{"formula": "NbIr3(110)/SnO2(110) interface", "xc": "r2SCAN+rVV10", "remark": "this method failed a lab check: work of separation", "work of separation [J m⁻²]": 2.08}